| formula | system | functional | remark | result |
|---|---|---|---|---|
| Rh in place of one Ti atom 2.2 Å below the TiN(100) surface | - | rev-vdW-DF2 | this method missed its lab check on pure metals | reaction energy ΔE for host + Rh(s) → Rh-substituted host + Ti(s) 5.39 eV; segregation energy relative to the equivalent site 4.2 Å below the surface (negative if this site is favored) -0.40 eV |
| Zr substituting for one Al atom at a depth of 4.7 Å in Al(111) | - | BEEF-vdW on rescaled rev-vdW-DF2 geometries | the same calculation in rev-vdW-DF2 missed its lab check on pure metals | reaction energy ΔE for host + Zr(s) → Zr-substituted host + Al(s) -1.32 eV |
| substitutional Sc at the Ti site 1.3 Å below the Al-terminated γ-TiAl(110) surface | reference cell for Miller indices: 4 atoms | RPBE on rescaled rev-vdW-DF2 geometries | the same calculation in rev-vdW-DF2 missed its lab check on pure metals | reaction energy ΔE for host + Sc(s) → Sc-substituted host + Ti(s) 0.10 eV; segregation energy relative to the equivalent site 4.2 Å below the surface (negative if this site is favored) -0.18 eV |
| substitutional Rh at the Co site 2.1 Å below the Al/Co-terminated CoAl(110) surface | - | rev-vdW-DF2 | this method missed its lab check on pure metals | substitution energy ΔE_sub (Rh source: solid Rh, Co sink: bulk ferromagnetic Co) -0.82 eV; segregation energy relative to the equivalent site 4.1 Å below the surface (negative if this site is favored) -0.05 eV |
| H substituting for one Pd atom at a depth of 1.9 Å in Pd(100) | H at the side of the vacancy, vacancy formation included | rev-vdW-DF2 | this method missed its lab check on pure metals | E_f(H_Pd) with μ_H = ½ E(H2, g) and μ_Pd from bulk Pd 0.62 eV; segregation energy relative to the equivalent site 3.9 Å below the surface (negative if this site is favored) -0.36 eV |
| Zr in place of one Co atom in the top plane of the Co/Si-terminated CoSi2(110) surface | Zr relaxes off the site | rev-vdW-DF2 | this method missed its lab check on pure metals | substitution energy ΔE_sub (Zr source: solid Zr, Co sink: bulk ferromagnetic Co) 0.10 eV; segregation energy relative to the equivalent site 3.8 Å below the surface (negative if this site is favored) -2.05 eV |
| substitutional I at a top-layer Al site of the Al/Ru-terminated RuAl(110) surface | structural relaxation displaces iodine from the site | rev-vdW-DF2 | this method missed its lab check on pure metals | energy to replace one aluminum atom with iodine, referred to gaseous HI less half a molecule of H2 and to solid aluminum 0.15 eV; segregation energy relative to the equivalent site 4.2 Å below the surface (negative if this site is favored) -2.90 eV |
| Sb on Ta's site in amorphous Ta39Al14N47 | mean over sites | PBEsol on r2SCAN geometries | not checked against measurements; a learned potential made the glass | E_f of the substitutional defect relative to bulk Sb and bulk Ta 2.84 eV |